At the r²SCAN level, BaNb2O6Sr (No. 123) shows a reflectance (633 nm) of 80 %, a mean interband contribution to Im ε between 800 and 2500 nm of 0.4, an average 700–1350 nm optical absorption per particle volume for a small spherical nanoparticle in water of 52.9 μm² per μm³ and an average 400–700 nm optical absorption per particle volume for a small spherical nanoparticle in water of 11.0 μm² per μm³.
At the r²SCAN level, FSbSeSr (No. 12) (wavelength: 633, thickness: 10) shows a reflectance (633 nm) of 53 %, a LSPR quality factor −ε′/ε″ (λ = 633 nm) of 0.31, a L* of 66, a colour coordinate a* of 20, a color coordinate b* of 1 and a chroma C* of 20.
According to r²SCAN, AlBeRe3Si4 (No. 107) (wavelength: 633, thickness: 10) has a reflectance (633 nm) of 40 %, a LSPR quality factor −ε′/ε″ (λ = 633 nm) of 0.00, a L* of 70, a colour coordinate a* of 0.00, a color coordinate b* of -3 and a chroma C* of 3.
At the r2SCAN+rVV10 level, Ca3CrN3 (No. 176) (wavelength: 633, thickness: 10) shows a reflectance (633 nm) of 28 %, a LSPR quality factor −ε′/ε″ (λ = 633 nm) of 0.00, a L* of 63, a colour coordinate a* of -6, a color coordinate b* of 11 and a chroma C* of 13.
At the GGA-PBEsol level, VWP2 (P63/mmc) (wavelength: 633, thickness: 10) shows a reflectance (633 nm) of 50 %, a LSPR quality factor −ε′/ε″ (λ = 633 nm) of 0.00, a L* of 75, a colour coordinate a* of -2, a color coordinate b* of 8 and a chroma C* of 8.
According to r²SCAN, TaMo2C (I4/mmm) (wavelength: 633, thickness: 10) has a reflectance (633 nm) of 53 %, a LSPR quality factor −ε′/ε″ (λ = 633 nm) of 0.00, a L* of 77, a colour coordinate a* of 1, a color coordinate b* of 4 and a chroma C* of 4.
At the r2SCAN+rVV10 level, BiS2Ta (No. 187) (wavelength: 633, thickness: 10) shows a reflectance (633 nm) of 46 %, a LSPR quality factor −ε′/ε″ (λ = 633 nm) of 0.17, a L* of 70, a colour coordinate a* of 5, a color coordinate b* of 1 and a chroma C* of 5.
According to r²SCAN, Br2Hf (No. 164) (wavelength: 633, thickness: 10) has a reflectance (633 nm) of 58 %, a LSPR quality factor −ε′/ε″ (λ = 633 nm) of 1.37, a L* of 74, a colour coordinate a* of 1, a color coordinate b* of 36 and a chroma C* of 36.